Computed values

At the DFT (LDA) level, Nb5Cu4Si4 (space group I4/m, no. 87) shows an electronic density of states near the Fermi level (within about 0.4 eV) of 0.345 states/eV per atom.
According to vdW-DF3-opt2, CoNi3Ge4 (space group Pm) has an electronic density of states near the Fermi level (within about 0.4 eV) of 0.367 states/eV per atom.
At the DFT (r2SCAN) level, Pb_{W} in WAl5 (space group P6322, no. 182) (1 in 8) shows an electronic density of states near the Fermi level (within about 0.4 eV) of 0.289 states/eV per atom.
According to HSE12s, neutral Nb_{Al} (next to 8 Al, 1 Nb, 1 Ti and 2 W) in TiNb2WAl12 (space group Cmm2, no. 35) (48-atom cell) has an electronic density of states near the Fermi level (within about 0.4 eV) of 0.194 states/eV per atom.
According to DFT-PBEsol, Mn_{Cu} in Mg4La2PtCu (space group Amm2, no. 38) (1 in 4) has an electronic density of states near the Fermi level (within about 0.4 eV) of 0.626 states/eV per atom.
According to HISS, neutral V_{Rh} (next to 12 Rh) in Rh3Cu (space group P-6m2, no. 187) (36-atom cell) (remark: doubtful: the average over energy may be far from the value at the Fermi level itself, and can even change the other way) has an electronic density of states near the Fermi level (within about 0.4 eV) of 0.866 states/eV per atom.
According to hybrid DFT (HSE06), a neutral Mg-on-Cu antisite (next to 4 Cu, 4 Mg and 4 Pd) in Mg2Pd3Cu3 (space group Pmmm) (32-atom cell) has an electronic density of states near the Fermi level (within about 0.4 eV) of 0.180 states/eV per atom.
At the r2SCAN+SOC level, Si_{Ge} (5-fold site) in LaNiGe3 (space group I4mm, no. 107) (1 in 15) shows an electronic density of states near the Fermi level (within about 0.4 eV) of 0.251 states/eV per atom.